Q: What does MACE-MPA-0 (machine-learned potential) give for W2MoSi6 (C2/m) (+1% biaxial strain in the (001) plane)?
A: The energy relative to the unstrained structure is 4.973 meV/atom and the ⟨σ∥⟩ (tension positive) is 5.801 GPa.

Q: What does GGA-PBE give for NbKO2S (P4mm) (under biaxial strain of +4.5% in the (001) plane, other dimensions fixed)?
A: The energy relative to the unstrained structure is 49.71 meV/atom and the ⟨σ∥⟩ (tension positive) is 8.815 GPa.

Q: What does PET-OMat-S (machine-learned potential) give for CdAu4La2Ge (R-3m) (+1.6% (10-10) biaxial strain)?
A: The energy relative to the unstrained structure is 2.369 meV/atom and the ⟨σ∥⟩ (tension positive) is 1.006 GPa.

Task: estimate the EAM (force field) result for Mo2WTa2 (Fmmm) (ε_[001] = +1.6%, uniaxial).
Answer: energy relative to the unstrained structure 3.630 meV/atom and uniaxial stress (+ tensile, − compressive) 4.437 GPa

Q: What does PET-OMAD-S (machine-learned potential) give for Ge15Si (P3m1) (+1.2% (0001) biaxial strain)?
A: The energy relative to the unstrained structure is 2.893 meV/atom and the ⟨σ∥⟩ (tension positive) is 1.657 GPa.

Q: What does GGA-PBEsol give for Au7Cu (C2/m) (+1% biaxial strain in the (100) plane)?
A: The energy relative to the unstrained structure is 1.634 meV/atom and the ⟨σ∥⟩ (tension positive) is 1.694 GPa.

Task: estimate the Stillinger-Weber (force field) result for Cd2TeSe (P-4m2) (under biaxial strain of -3.6% in the (110) plane, other dimensions fixed).
Answer: energy relative to the unstrained structure 28.54 meV/atom and ⟨σ∥⟩ (tension positive) -4.410 GPa

Q: What does rigid-ion Morse (force field) give for Ti3SiO8 (C2/m) (-0.8% biaxial strain in the (001) plane)?
A: The energy relative to the unstrained structure is 1.777 meV/atom and the ⟨σ∥⟩ (tension positive) is -3.683 GPa.

Q: What does CHGNet 0.3.0 (machine-learned potential) give for Ni9Pt2Fe (P4/mmm) (+2% (110) biaxial strain)?
A: The energy relative to the unstrained structure is 6.527 meV/atom and the ⟨σ∥⟩ (tension positive) is 4.368 GPa.

Task: estimate the MACE-MPA-0 (machine-learned potential) result for ZnCdTe2 (R3m) (ε_[11-20] = -1%, uniaxial).
Answer: energy relative to the unstrained structure 0.436 meV/atom and uniaxial stress (+ tensile, − compressive) -0.422 GPa

Q: What does revTPSS give for a 2D form of CdCl2 (+3% in-plane uniaxial strain perpendicular to the shortest lattice vector)?
A: The energy relative to the unstrained structure is 2.491 meV/atom and the uniaxial stress (tension positive) is 0.703 N/m.

Task: estimate the GGA-PBE result for AlGaAsSb (P3m1) (-1.5% (0001) biaxial strain).
Answer: energy relative to the unstrained structure 4.789 meV/atom and ⟨σ∥⟩ (tension positive) -1.885 GPa

Q: What does PET-OMat-S (machine-learned potential) give for a 2D form of GeSe (uniaxial strain εxx = +0.75%, x ∥ shortest lattice vector)?
A: The energy relative to the unstrained structure is 0.221 meV/atom and the uniaxial stress (tension positive) is 0.182 N/m.

Task: estimate the GGA-PBE result for GaIn3Te2Se2 (F222) (+1.5% (010) biaxial strain).
Answer: energy relative to the unstrained structure 1.932 meV/atom and ⟨σ∥⟩ (tension positive) 0.687 GPa

Q: What does PET-OMat-S+D3(BJ) (machine-learned potential) give for Zn2GeHfO6 (R3) (-0.8% biaxial strain in the (0001) plane)?
A: The energy relative to the unstrained structure is 1.693 meV/atom and the ⟨σ∥⟩ (tension positive) is -3.097 GPa.

Q: What does GGA-PBE give for SiGe (R-3m) (+2% uniaxial strain along [11-20], other dimensions held)?
A: The energy relative to the unstrained structure is 4.117 meV/atom and the uniaxial stress (+ tensile, − compressive) is 2.931 GPa.